DFT results

polar orthorhombic (Pca21) ZrO2 with Mg on 3.12% of the cation sites and compensating vacancies on 1.56% of the O sites, clamped to the polar phase's (111) plane at -3% biaxial strain, in its own lowest orientation, one quasi-random Zr31MgO63 cell by HSE06 on r2SCAN+rVV10 geometries (remark: not checked against measurements) → ΔE_HOMO relative to the polar Pca2_1 film, aligned at the anions 0.00 eV, E_CBM − E_CBM(polar Pca21 film), aligned at the anions -0.01 eV
Ge(111) with a full layer of Cl, one on each top Ge atom, etch step (*Ge)GeCl3 + HCl(g) → *GeH + GeCl4(g) (HCl breaking the last Ge-Ge back bond; once the site has reacted with 2 HCl), 1.25 nm² cell by RPBE//r2SCAN+rVV10 (remark: not checked against measurements; includes the strain of a crowded layer) → adsorption energy of the unreacted molecule (negative = exothermic) 0.07 eV
amorphous In-Ga-Zn-O (In:Ga:Zn = 4:1:1), O atom (neighbours Zn at 1.98 Å (which has 5 O), In at 2.13 Å (4 O), In at 2.16 Å (6 O), In at 2.22 Å (6 O); 2.96 Å from the defect) at an O vacancy (charge 0; the missing O was bonded to 2 In, 1 Ga and 1 Zn; nearest metals Ga at 1.3 Å, In at 2.0 Å, In at 2.4 Å, Zn at 2.5 Å and In at 3.5 Å) by LAK on r2SCAN geometries (remark: such values missed their lab check; a learned potential made the glass) → ¹⁷O quadrupole coupling constant (C_Q) -1.61 MHz, η (EFG) 0.44
gas-phase EI fragmentation pathway FeCl2(CO)4 + e⁻ → [FeCl2(CO)3]⁺ + CO + 2e⁻ by r2SCAN-D4//ωB97X-D3(BJ) (remark: not checked against measurements; a ground state's spin is unsure) → thermodynamic energy threshold E_thr at 0 K 10.07 eV